Calculated properties

Crystal; Space group; Case; Theory; Result
C22H22CuN8O4; P-1; -; r²SCAN+rVV10 shifted to the HSE06 gap; "direct absorption edge (α = 1 μm⁻¹) 4.15 eV; computed absorption threshold measured from the band-gap energy 0.55 eV; direct absorption edge (α = 10 μm⁻¹) 4.45 eV; α_direct at λ = 589 nm 0.00 per μm; theoretical maximum power conversion efficiency of a 0.5 μm thick solar cell from direct absorption 0.1 %"
MgGeS3; C2/m; -; r²SCAN+rVV10; "electron mass parallel to the b-axis 0.17 mₑ; m_e* at 7° from [101] 0.57 mₑ; m_e* at 20° from [10−1] 3.3 mₑ"
SrFe2In9; P6/mmm; -; DFT-r2SCAN; maximum sphere-projected spin moment 2.31 μB
C11H23N3OS2; P-1; -; r²SCAN+rVV10; "energy above the convex hull 150 meV/atom; E_coh per atom 4.21 eV per atom; mass per unit volume 1.39 g/cm³"
C17H13ClN4O; P-1; -; r²SCAN+rVV10 shifted to the HSE06 gap; "long-wavelength refractive index 1.96; optical dielectric constant 3.86; refractive index at a wavelength of 589 nm 2.14; birefringence in the long-wavelength limit 0.805; birefringence (λ = 589 nm) 1.116; direct absorption edge (α = 1 μm⁻¹) 2.77 eV"
ordered Y3AsTe1.5Se0.5; C2/m; -; r²SCAN+rVV10; "CIE 1976 lightness 53; colour parameter a* 0.00; colour coordinate b* -4; metric chroma C*_ab 4"
Al4BaLa; F-43m; -; DFT-r2SCAN; "mean atoms-in-molecules (AIM) charge on Ba 0.90 e; mean atoms-in-molecules (AIM) charge on La 1.15 e; mean atoms-in-molecules (AIM) charge on Al -0.51 e"
BaFeP; P4/nmm; -; r²SCAN+rVV10; "shear modulus 16.6 GPa; Young modulus 42.4 GPa; lateral contraction ratio ν 0.28; mass per unit volume 4.84 g/cm³; bulk modulus (K) 30.9 GPa; universal anisotropy index (5G_V/G_R + K_V/K_R − 6) 5.4"
BaO3Sn; R-3m; -; DFT-r2SCAN; "Ba 5p PDOS per atom integrated over occupied states 5.9; VBM-referenced center of mass of the occupied Ba 5p partial DOS -10.90 eV; Sn 5s PDOS per atom integrated over occupied states 0.6; VBM-referenced center of mass of the occupied Sn 5s partial DOS -6.09 eV; Sn 5p PDOS per atom integrated over occupied states 0.9; VBM-referenced center of mass of the occupied Sn 5p partial DOS -3.45 eV"
AlZn3; P4/mmm; -; DFT-r2SCAN; "plasma energy ħω_p 11.38 eV; root-mean-square Fermi velocity 15.9 ×10⁵ m/s; ρ·λ 6.17 ×10⁻¹⁶ Ω m²; minimum plasma frequency 11.08 eV; maximum Drude plasma frequency 11.52 eV; best-axis ρλ 6.07 ×10⁻¹⁶ Ω m²"
ordered Ba0.25Sr0.25Ca0.5; P4mm; -; DFT-r2SCAN; "mean Ba Bader volume 49.1 Å3; mean Sr Bader volume 48.4 Å3; mean Ca Bader volume 55.2 Å3"
MgCdSeS; P3m1; -; r²SCAN+rVV10; "selenium electric field gradient (V_zz) -1.88 ×10²¹ V/m²; η of the EFG at Se 0.00; sulfur electric field gradient (V_zz) 2.22 ×10²¹ V/m²; η of the EFG at S 0.00; magnitude of e²qQ/h at the S site 3.72 MHz; max. NQR freq. (S) 1.86 MHz"
Fe2O24P6SnTi3; P1; -; r²SCAN+U; magnetic moment 0.17 Bohr magnetons per atom
AgCdCuGeSe4; I-4; -; r²SCAN+rVV10; energy separation between the two highest valence bands 0.00 eV
H6IrMgTl; P312; -; DFT-HSE06; computed band-gap energy 2.40 eV
BaTi2TeO8; C2/m; -; DFT-r2SCAN; "energy above the convex hull 115 meV/atom; E_coh per atom 5.59 eV per atom; mass per unit volume 4.22 g/cm³; E_form (SOC) -2.550 eV per atom"
AlBa4Sn3; Pmm2; 119Sn Mössbauer spectrum; DFT-r2SCAN; site-averaged isomer shift δ_IS (CaSnO3 or SnO2 reference) 1.98 mm/s
CaMg3Y2; P4/mmm; -; DFT-r2SCAN; E_f -0.10 eV per atom
C3Ge3Nb2Ta4; C2/c; -; DFT-r2SCAN; "mean atoms-in-molecules (AIM) charge on Ta 1.51 e; mean atoms-in-molecules (AIM) charge on Nb 1.37 e; mean atoms-in-molecules (AIM) charge on Ge -0.97 e; mean atoms-in-molecules (AIM) charge on C -1.96 e"
GeTiTm; P4/nmm; -; DFT-r2SCAN; "elastic stiffness constant C11 155 GPa; elastic stiffness constant C12 86.4 GPa; elastic stiffness constant C13 51.7 GPa; elastic stiffness constant C33 192 GPa; elastic stiffness constant C44 63.8 GPa; elastic stiffness constant C66 103 GPa"
AlBaN7O2Si5; P1; -; DFT-r2SCAN; "Pugh's ductility index (B/G) 1.75; longitudinal sound velocity 8.84 km s⁻¹; transverse acoustic velocity 5.03 km s⁻¹; average acoustic velocity 5.60 km s⁻¹; Debye characteristic temperature 723 K; κ_min 2.0 W/(m·K)"
Sr2EuPtO6; P21/c; -; DFT-r2SCAN; DOS(E_F) 0.50 per eV per atom
Br5CsCuTl2; I4/mcm; -; DFT-HSE06; computed band-gap energy 0.63 eV
Cu7MgO20Y8; P1; -; r²SCAN+U; "Y 4d PDOS per atom integrated over occupied states 1.2; VBM-referenced center of mass of the occupied Y 4d partial DOS -3.08 eV; Cu 3d PDOS per atom integrated over occupied states 9.2; VBM-referenced center of mass of the occupied Cu 3d partial DOS -3.52 eV; O 2p PDOS per atom integrated over occupied states 5.1; VBM-referenced center of mass of the occupied O 2p partial DOS -2.49 eV"
Ac3Al4Si6; P-3m1; -; DFT-r2SCAN; "volume-normalised absorption cross-section of a small spherical particle in water over 400–700 nm 12 μm²/μm³; volume-normalised absorption cross-section of a small spherical particle in water over 700–1350 nm 7.2 μm²/μm³"
BaNi2Si; Pmmn; -; DFT-r2SCAN; "mean Ba Bader volume 28.0 Å3; mean Ni Bader volume 16.1 Å3; mean Si Bader volume 18.8 Å3"
CoIr3; P-6m2; -; DFT-r2SCAN; "elastic stiffness constant C11 598 GPa; elastic stiffness constant C12 206 GPa; elastic stiffness constant C13 194 GPa; elastic stiffness constant C33 559 GPa; elastic stiffness constant C44 113 GPa"
MoSSe; P-3m1; -; r²SCAN+rVV10; electron effective mass 0.76 mₑ
BrF5Hg; C2/c; -; DFT-HSE06; computed band-gap energy 3.63 eV
CuF6GaTl; C2; -; r²SCAN+U; "gallium electric field gradient (V_zz) 2.51 ×10²¹ V/m²; η of the EFG at Ga 0.63; magnitude of e²qQ/h at the Ga site 10.4 MHz; max. NQR freq. (Ga) 5.52 MHz"
AlSi2Sr; P-3m1; -; DFT-r2SCAN; "mean atoms-in-molecules (AIM) charge on Sr 1.35 e; mean atoms-in-molecules (AIM) charge on Al 1.86 e; mean atoms-in-molecules (AIM) charge on Si -1.61 e"
NpOI; P4/nmm; -; r²SCAN+rVV10 shifted to the HSE06 gap; "refractive index at 589 nm (E ⊥ c) 2.39; refractive index at 589 nm for light polarized along c 2.22"